With RPBE, we obtain for Pd at the Σ7 [-111] symmetric tilt boundary with a (321) boundary plane in bcc Mo (one solute atom per 0.93 nm²) (remark: only its sign in r2SCAN was checked against measurements) a Rice-Wang change in the work of separation per solute atom (negative if embrittling) (solute at its most stable site on either fracture surface) of -0.71 eV.